compound, symmetry, functional, formation energy [eV per atom], experimental value
B2AsP, P-4m2, HSE06 hybrid DFT, -0.28, -
C, Immm, r2SCAN+rVV10, 0.43, "C (diamond, Fd-3m): formation enthalpy 1.895 kJ/mol (298 K)"
SnBa3N, P63/mmc, r2SCANh, -0.72, -
Tl4AuDy5, P4/mmm, DFT (PBEsol), -0.52, -
hexagonal Ta5Si3, -, r2SCAN meta-GGA, -0.54, Ta5Si3 (I4/mcm): formation enthalpy -76 kcal/mol (298 K)
Co2NbB, P21/c, r2SCAN meta-GGA, -0.38, -
ZrMgO3, R-3, r2SCAN+rVV10, -3.41, -
V2NbC, P63/mmc, r2SCAN meta-GGA, -0.31, -
Nb4RbHO5, P4/mmm, r2SCAN meta-GGA, -2.12, -
Li2TiSiO5, Pnma, PBE0, -2.85, -
AuPt8, P-3m1, r2SCAN+rVV10, 0.01, -
LaGe, Cmcm, r2SCAN meta-GGA, -0.95, -
Ga2Mn3Lu3Si, P-62m, r2SCAN meta-GGA, -0.54, -
Bi2AsTe, R-3m, r2SCAN+rVV10, -0.04, -
Nb2SrO4, Pbcm, r2SCAN meta-GGA, -2.89, -
Sr3Ra3Sb2N2, P63/mmc, r2SCAN+rVV10, -1.01, -